compound, symmetry, system, functional, remark, result
gaseous AsHF, -, name: fluorohydridoarsenic, ωB97M-V//ωB97X-D3(BJ), not checked against measurements, ionization energy without geometry relaxation 9.26 eV; ionization energy (adiabatic) 9.18 eV; EA (vertical) 1.08 eV; adiabatic electron affinity Eea 1.21 eV; vertical detachment energy (VDE) of the anion 1.28 eV
amorphous Al₂O₃ on an amorphous InGaZnO₄ substrate, -, "O atom (bonded to 1 H at 0.98 Å, 1 Al at 1.94 Å and 1 Ga at 1.94 Å; bonded to the added H; 0.9 Å into the amorphous InGaZnO4 from the interface) at a Ga vacancy with added 2 H (charge -1; 2.0 Å into the amorphous InGaZnO4 from the interface) in a stack", PBEsol ΔSCF on HSE06 geometries, atoms' shifts narrowly missed their lab check; one small model of the interface; includes a wider rearrangement of the stack; a lower structure may be missing, "O 1s binding energy shift relative to the average inside the defect-free amorphous InGaZnO₄ 0.64 eV; initial-state (IS) core-level shift ΔEIS of O 1s, with the mean binding energy inside the defect-free amorphous InGaZnO₄ taken as zero -0.50 eV; O 1s final-state shift, referenced to the mean peak position in the interior of the pristine amorphous InGaZnO₄ 1.14 eV"
"amorphous MoO₃ slab with a surface OH density of 4.1 per nm², modeling the native oxide on molybdenum", -, "reaction C3H9OSi* + H* → C3H10OSi at a full inhibitor layer of (dimethylamino)trimethylsilane (bound by SiMe3(NMe2) + H* → SiC3H9* + C2H7N; 2.7 per nm²), A = 1.46 nm² per cell", transition-state theory on optB88-vdW//r2SCAN+rVV10, "r2SCAN+rVV10 missed its lab check on layers' densities and losses; an approximate top, which may be no true saddle; one patch of a glass that a learned potential made; with estimated vibrations", "Arrhenius activation energy for the forward reaction (250 °C) 1.05 eV; log10 of the forward reaction rate constant in s⁻¹, T = 250 °C 3.3; log kb (base 10, backward reaction, s⁻¹) at 250 °C 7.5"
clean TiN(100) surface, -, "RuO4 adsorbed on a full inhibitor layer of butanal (bound by butanal → C4H7O* + ½ H2; 5.6 per nm²), A = 1.78 nm² per cell", optB88-vdW//r2SCAN+rVV10, "not checked against measurements; the adsorbed precursor is ionized, so this holds only at about one per cell", molecular ΔE_ads (negative for binding) -1.11 eV
BOC(CH₃)(CHC(CH₃)(O)) on the (110) surface of molybdenum, -, -, rev-vdW-DF2, "this method missed its lab check; some starts fell apart, so it may be short-lived", "formation energy referenced to gas-phase BH₃, H₂O, CH₄ and H₂ 1.51 eV"
hydroxylated (1̄11) face of monoclinic-phase HfO₂ bearing 2.3 terminal and 2.3 bridging OH groups per square nanometer, -, "C atom (in C6H15HfN2; bonded to H, N, C and Hf) of the adsorbed product of the step O-Hf(NEtMe)3* → O-Hf(NEtMe)(NMeCHMe)* + HNEtMe (earlier: Hf(NEtMe)4 binds at O-H and loses NEtMe as HNEtMe), at a coverage of 0.76/nm²", PBEsol ΔSCF on r2SCAN+rVV10 geometries, not checked against measurements; the product may have lower forms, "C 1s XPS peak shift in binding energy, referenced to C with bonds to 2 H, N and C in Hf(NEtMe)4 vapour -2.04 eV"
Al(acac)Cl₂* → Al(acac)Cl* + Cl* on the Al/Rh-terminated RhAl(110) surface, -, acac: acetylacetonate, optB88-vdW//rev-vdW-DF2, the same calculation in rev-vdW-DF2 missed its lab check, "activation energy from the adsorbed reactant 0.43 eV; transition-state level on the energy profile, with the gas-phase reactant as zero -1.22 eV"
"loss of one Cl atom from adsorbed Ta(CH₃)₂Cl₂ to the surface, forming Ta(CH₃)₂Cl* and Cl*, on Si-terminated TaSi₂(101̄2)", -, -, r2SCAN+rVV10//rev-vdW-DF2, the same calculation in rev-vdW-DF2 missed its lab check; the surface itself rearranges, activation energy from the adsorbed reactant 0.58 eV
gaseous SiH(NH2)3, -, name: triaminosilane, binary-encounter-Bethe (BEB) theory on Hartree-Fock orbitals with an ωB97M-V threshold, not checked against measurements, total electron ionization cross section at 10 eV 0.0814 Å²; total electron ionization cross section at 12 eV 0.505 Å²; total electron ionization cross section at 15 eV 1.55 Å²; total electron ionization cross section at 20 eV 3.75 Å²; total electron ionization cross section at 30 eV 7.22 Å²; total electron ionization cross section at 50 eV 10.2 Å²
amorphous InGaZnO_x (In/Ga/Zn molar ratio 2/1/1), -, "Zn atom (bonded to 4 O; 3.00 Å from the defect) at an O vacancy (charge 0; the missing O was bonded to 1 Ga and 2 Zn; nearest metals Ga at 1.6 Å, Zn at 1.6 Å, Zn at 2.8 Å, Zn at 3.0 Å and Zn at 3.3 Å)", r2SCAN, such values missed their lab check; a learned potential made the glass, zinc-67 quadrupolar coupling C_Q -20.0 MHz; quadrupolar asymmetry parameter ηQ 0.74
reaction [Au(H₂O)₂]⁺ + C₂H₇NO ⇌ [Au(C₂H₇NO)(H₂O)]⁺ + H₂O in aqueous solution, -, "ligand, in any protonation state: ethanolamine", DLPNO-CCSD(T)/CBS//B3LYP-D4 plus ωB97M-V/SMD solvation with no outer waters, the same calculation in ωB97M-V/SMD missed its lab check; the method's mean absolute error on like measurements is 9.5 log units, log K for binding at 25 °C 15.7
single-layer SnTe with the SnS-type structure, -, "at +4% strain along the armchair axis with the other axis held, in a form with the cell's two metals shifted opposite ways, on the polar form's lattice", r2SCAN+rVV10, not checked against measurements, total-energy difference E − E(polar) 67.68 meV per 4-atom cell
amorphous form of InGaZnO₄, -, "H atom (of a hydroxyl; nearest O at 0.978 and 1.81 Å; its O has Zn at 2.00 Å (which has 4 O), Zn at 2.03 Å (4 O), Zn at 2.04 Å (4 O)) at interstitial H (charge +1; as a hydroxyl; nearest metals Zn at 2.3 Å, Zn at 2.6 Å, Zn at 2.6 Å, Zn at 2.7 Å and Ga at 2.8 Å)", LAK on r2SCAN geometries, "such values missed their lab check, which had only other elements; a learned potential made the glass", quadrupolar coupling C_Q(²H) 0.251 MHz; quadrupolar asymmetry parameter ηQ 0.04
zircon-type HfSiO₄, -, "C_O defect, each chemical potential set to the energy per atom of the pure element", r2SCAN with HSE06 band edges, not checked against measurements, formation energy ΔEf with the Fermi level at the center of the bandgap 8.93 eV; ground-state defect charge for EF − EV = Eg/2 -1 e
MgO, "Fm3̄m, cubic", "tensile axis ∥ [111], all other σij = 0", HSE06 on r2SCAN geometries, the same calculation in r2SCAN missed its lab check; in r2SCAN an instability sets in before the peak, ideal tensile strength estimated at the r2SCAN peak strain 80.3 GPa
wurtzite AlN with Ga on 8.33% of the cation sites and La on 8.33% of the cation sites, -, "stress-free, one quasi-random Al40Ga4La4N48 cell, single domain", PBEsol, not checked against measurements, elastic stiffness C11 311 GPa; elastic stiffness C12 131 GPa; elastic stiffness C13 107 GPa; elastic stiffness C33 309 GPa; elastic stiffness C44 83 GPa